Calculated properties

As₂GeK₂ (space group Ibam), Geᵢ / r²SCAN+rVV10 with HSE06 band edges / unpaired electron number in the q = +2 state 0.00 / unpaired electron number in the q = +1 state 1 / unpaired electron number in the q = 0 state 0.00 / unpaired electron number in the q = -1 state 1